Formula & Symmetry & Theory & Calculated Eg [eV] \\
\hline
MgCd2O3 & Cmcm & HSE06 & 1.69 \\
Zn3SeS2 & #156 & HSE06 & 2.62 \\
Pb2In3Br7 & #36 & HSE06 & 2.85 \\
ordered Sn0.75Ge0.25O2 & #71 & HSE06 & 2.95 \\
HgBeS2 & #122 & HSE06 & 2.53 \\
Ba4TiNb9O18 & P4/mmm & r2SCAN & 0.00 \\
Ca3Nb6O11 & P-3m1 & r2SCAN+rVV10 & 0.71 \\
low-temperature orthorhombic lanthanum copper oxide & - & r2SCAN+U & 1.69 \\
Ba3TaAs3O & #62 & HSE06 & 1.64 \\
alpha-strontium metasilicate & - & DD-r2SCANH with spin-orbit coupling & 8.60 \\
ZnMnSnO4 & P4122 & HSE06 & 2.59 \\
Ta4BTe8 & #55 & r2SCAN+rVV10 & 0.00 \\
Ga2Se5 & #12 & DD-r2SCANH with spin-orbit coupling & 1.83 \\
CsMgScS3 & #63 & G0W0 with spin-orbit coupling & 4.13 \\
YGe3 & #63 & PBEsol & 0.00 \\
Ca4Bi2O9 & #165 & DD-RSH-CAM with spin-orbit coupling & 4.58 \\